We ran r²SCAN on Zr4ON3 (Cmmm) and found that its rms displacement along one axis at 298 K (Zr) is 0.058 Å, its rms displacement along one axis at 298 K (O) is 0.074 Å and its rms displacement along one axis at 298 K (N) is 0.067 Å.
When Ba6Ru2ON6 (R-3) is calculated with r²SCAN, the rms displacement along one axis at 298 K (Ba) is 0.109 Å, the rms displacement along one axis at 298 K (Ru) is 0.086 Å, the rms displacement along one axis at 298 K (O) is 0.106 Å and the rms displacement along one axis at 298 K (N) is 0.117 Å.
When SnGa4Sb2Te (I-42m) is calculated with r2SCAN+rVV10, the rms displacement along one axis at 298 K (Ga) is 0.114 Å, the rms displacement along one axis at 298 K (Sn) is 0.108 Å, the rms displacement along one axis at 298 K (Sb) is 0.104 Å and the rms displacement along one axis at 298 K (Te) is 0.102 Å.
When Be5Pd (F-43m) is calculated with r²SCAN, the rms displacement along one axis at 298 K (Pd) is 0.056 Å and the rms displacement along one axis at 298 K (Be) is 0.077 Å.